First-principles data

| formula | symmetry | case | method | remark | result |
|---|---|---|---|---|---|
| TiSi2 | Cmcm | cleavage on the (001) plane, C49 structure, axes a < c < b, cut between atomic planes 1.78 Å apart, with Ti and Si outermost on both sides | r²SCAN | - | areal density of broken bonds 37.7 per nm²; longitudinal stiffness coefficient C_nnnn along the plane normal n 327 GPa |
| perovskite-type SrTiO3/CaTiO3 superlattice with (110) interfaces | - | 1 and 3 cation planes in turn, stress-free, space group Pcc2, pseudocubic axes a ≤ b | GGA-PBEsol | the same calculation in r2SCAN+rVV10 missed its lab check; the cell is polar, so this may be a frozen ferroelectric's response; omits the quantum motion that keeps real SrTiO3 non-polar | frequency of the soft mode polarized along a 74 cm⁻¹; soft-mode frequency (E ∥ b) 74 cm⁻¹; soft-mode wavenumber along c 95 cm⁻¹; a-axis soft-mode contribution normalized to the a-axis ionic dielectric constant 0.23; Δε_soft/ε_ion along b 0.23; soft-mode share of the c-axis lattice permittivity 0.38 |
| the aqueous oxidation of the Si-H bond of Si(OSiH3)2(SiH3)-H (a cluster model of silicon's native oxide) by H2O2 with NH3 | - | 3 further explicit waters, etchant at 1 mol/L, its parts already together, multistep oxidation | ωB97M-V/SMD//B3LYP-D4 | this method missed its lab check | ΔE_elec of the reactant complex vs. separated reactants -30.9 kJ mol⁻¹; E_elec rel. to isolated reactants (TS1, Si-O formation/H transfer) -18.3 kJ mol⁻¹; electronic energy of INT (adduct) relative to infinitely separated reactants -53.0 kJ mol⁻¹; E_elec(PC) rel. to isolated reactants -507.5 kJ mol⁻¹ |
| IrAl3 | P6_3/mmc | - | PBEsol on rescaled r2SCAN geometries | not checked against measurements | bulk ballistic G/A along [10-10] (T = 300 K) 0.264 ×10¹⁵ S/m² |
| a 2-atom Mn cluster on θ-TaN(0001), with a full layer of NH in the places of the next N | - | unreacted with the surface | GGA-PBEsol | the same calculation in r2SCAN+rVV10 missed its lab check; rests on an intact structure that is metastable against reacting with the surface; an idealized termination | flat-lying to heaped or upright conversion energy 1.13 eV |
| bare (111)-oriented iridium surface | - | surface Ir atom (bonded to 9 Ir, and to Cl of the adsorbate; 0.1 Å above the adsorbate-free surface's top heavy atom; one of 3 alike) beside intact adsorbed GeCl4, adsorbed at a surface density of 0.98 × 10¹⁴ per cm² | RPBE ΔSCF on r2SCAN+rVV10 geometries | its lab check passed, but had no case like this; partly dissociated, with a bond stretched by over 18%; at best metastable, as a reacted form is lower | Ir 4f7/2 binding energy (referenced to the Fermi level, calibrated to one measured line) 60.63 eV; Ir 4f7/2 binding energy shift relative to the substrate peak -0.18 eV |
| 5-atom In nanocluster on the CH3-capped Si(111) surface, one CH3 per top Si atom | - | unreacted on the surface | rev-vdW-DF2 | the same calculation in r2SCAN+rVV10 missed its lab check; the flat form isn't level | flat-lying to heaped or upright conversion energy -0.07 eV |
| wurtzite AlN | P63mc | C on N's site next to O on N's site, charge +1, spin 1/2, about C1 symmetry, nucleus: Al with 2 N at 1.86 to 1.87 Å, 1 C at 1.91 Å and 1 O at 1.96 Å, 1.91 Å from the atom with the most spin | PBEsol on HSE06 geometries | the isotropic part lacks core polarization | isotropic component of the aluminum-27 hyperfine interaction -26.8 MHz; axial part b of the aluminum-27 hyperfine interaction (A∥ = A_iso + 2b) 0.69 MHz |
| bond-switching model of amorphous SiO2 at normal density | - | one Xe atom, most favorable site in one cell, center to nearest glass atom 3.22 Å before insertion, shortest contact after insertion 3.30 Å for Xe–O, no thermal motion | r2SCAN+rVV10 | the glass is a bond-switching model | Bader atomic charge Q(Xe) 0.04 e; maximum host-atom displacement 0.11 angstrom; strain energy of the glass network 0.03 eV |
| the gas-phase abstraction Ti(N(CH3)2)2Cl2 + OH → Ti(CH3NCH2)(N(CH3)2)Cl2 + H2O | - | - | PW6B95-D3(BJ)//ωB97X-D3(BJ) | the same calculation in ωB97M-V missed its lab check on transition metals' reaction enthalpies | heat of reaction ΔH at 298 K -169.7 kJ mol⁻¹ |
| bare InAs(110) | - | etch step PF3(g) → F (on 1 In) + PF2 (on 1 As) (PF3 breaking its P-F bond), 1.57 nm² cell | HSE06-D3(BJ)//r2SCAN+rVV10 | not checked against measurements; the saddle may be that of another motion | reaction barrier measured from the adsorbed initial state 0.74 eV; barrier height relative to the separated reactants 0.26 eV; ΔE‡_rev 0.18 eV; effective barrier (largest energy rise from an earlier to a later state along the pathway) 0.74 eV |
| amorphous InGaZnO_x (In/Ga/Zn molar ratio 4/1/1) | - | In atom (with a share of the trapped electrons; neighbours O at 2.08, 2.18, 2.21 and 2.23 Å; nearest metal In at 2.99 Å; 1.88 Å from the defect) at an O vacancy with one H 4.0 Å away (charge -1; as H on metal; the missing O was bonded to 4 In; the metals nearest to the vacant site are In at 1.7 Å, In at 1.9 Å, In at 2.0 Å, Zn at 3.7 Å and Ga at 3.8 Å) | HSE06 ΔSCF on r2SCAN geometries | not checked against measurements; a learned potential made the glass; metals trap two of the electrons, and in HSE06 such forms are almost never as stable as charge +1; without the cell's charged background, about 0.2 eV higher per unit of positive charge | In 3d core-level binding energy shift relative to the In average in the defect-free film 0.07 eV |
| amorphous In-Zn-O with In:Zn = 2:1 | - | In atom (bonded to 5 O; to 6 O without the defect; 2.08 Å from the defect) at an O vacancy with one H 2.7 Å away (charge -1; as H on metal; the missing O was bonded to 3 In and 1 Zn; the metals nearest to the vacant site are In at 1.5 Å, In at 2.1 Å, Zn at 2.2 Å, In at 2.4 Å and In at 3.7 Å) | HSE06 on r2SCAN geometries | such values missed their lab check, which had only other elements; a learned potential made the glass; it may ionize in a larger cell; metals trap two of the electrons, and in HSE06 such forms are almost never as stable as charge +1 | ¹¹⁵In quadrupolar coupling constant C_Q 163 MHz |
| vitreous ZnSnO3 | - | reaction Zn-O + NH3 → Zn-NH2 + H-O of one molecule with one Zn-O bond, initial state, molecule next to a typical 2.09 Å bond, attacked Zn [4 O], leaving O [2 Sn, 1 Zn, 95° and 140° to the bond] | r2SCAN+rVV10 | a learned potential made the glass; other bonds change too | Bader charge on the attacked Zn atom 1.30 e; Bader charge on the leaving O atom -1.29 e; q_Bader(N of the molecule) -1.35 e; transferred-H Bader charge 0.48 e |
| HfSiO4 (hafnium orthosilicate) | I4_1/amd | Y_Hf-N_O complex, charge 0, spin 1, about Cs symmetry, nucleus: N with 1 Si at 1.77 Å, 1 Hf at 2.23 Å and 1 Y at 2.68 Å, part of the defect and with the most spin | HSE | - | ¹⁴N principal hyperfine coupling constant (smallest in magnitude) -22.4 MHz; intermediate-magnitude principal value of the ¹⁴N hyperfine tensor 39.1 MHz; largest-magnitude principal value of the ¹⁴N hyperfine tensor 41.7 MHz; core spin-polarisation contribution to the ¹⁴N Fermi contact term -41.4 MHz |
| m-hafnium dioxide | - | Vac_O-C_O complex, first O site 4-coordinate by Hf, mean 2.20 Å, second O site 4-coordinate by Hf, mean 2.20 Å, spin-only moments 1 μB (charge -1) and 0 μB (charge -2), charge -1 in a higher-lying local minimum | DD-r2SCAN | the host also self-traps holes; such values missed their lab check | Eem^vert (h⁺ capture, initial q = -2) 3.98 eV; Franck-Condon photoionization energy for hole release from charge -1 5.80 eV |